Simulation summary

[Ge(C6H4O2)(H2O)]⁰(aq), trigonal pyramidal, singlet, ligand bound by 2 phenolic O; ligand, in any protonation state: catecholate by B3LYP-D4/C-PCM with no outer waters → bond length Ge–O(phenolic) 1.897 Å, Ge–OH2 bond length 2.272 Å
indium monophosphide in F-43m, Sn_In at the P core of the 90° Shockley partial dislocation, Burgers vector 1/6⟨112⟩, line along ⟨110⟩, glide plane (111), core structure: glide set, with the double-period reconstruction, one defect per 16.7 Å of line by DFT-r2SCAN (remark: this method missed its lab check in Si; includes the potential of a charged line, which depends on the cell) → defect–dislocation binding energy at EF = EV + 0.49 eV, positive for attraction -0.01 eV, defect–dislocation binding energy at EF = EV + 1.03 eV, positive for attraction 0.58 eV